{"compound": "Na5Pb2H", "space_group": "Immm", "method": "r2SCAN with spin-orbit coupling", "E_inv (r2SCAN, negative for inverted bands) [eV]": -0.10}
{"compound": "SnBO2F", "space_group": "C2", "method": "r2SCAN+rVV10", "net magnetization [μ_B/atom]": 0.00}
{"compound": "potassium tetraselenoantimonate", "space_group": "I-43m", "method": "r2SCAN+rVV10", "total (electronic + ionic) dielectric constant": 7.6}
{"compound": "CsCl-type iron monosilicide", "method": "r²SCAN", "ρ(300 K) for 8 nm × 8 nm wire from r2SCAN [μΩ-cm]": 85.8, "density × phonon-limited electrical resistivity at 300 K [μΩ cm g/cm³]": 85.0}
{"compound": "lithium magnesium palladium germanide Li3MgPd2Ge2", "space_group": "R-3m", "method": "r2SCAN, for the best-conducting or the mean polarisation", "lowest plasmon energy for the most conductive or the average polarisation [eV]": 2.54}
{"compound": "SrScTl2 intermetallic", "space_group": "Fm-3m", "method": "r²SCAN", "volume [A^3/atom]": 27.9}
{"compound": "FeSbTe", "space_group": "P21/c", "method": "r²SCAN", "crystallographic density D_x [g/cm^3]": 8.24, "cohesive energy [eV/atom]": 3.14, "expt.": "density 7.97 g/cm³ (arsenopyrite type, 298 K, X-ray density)"}
{"compound": "hafnium osmium phosphide HfOsP", "space_group": "P-62m", "method": "PBEsol, Reuss's bound at 300 K", "Reuss-averaged bulk modulus at 300 K (PBEsol) [GPa]": 247}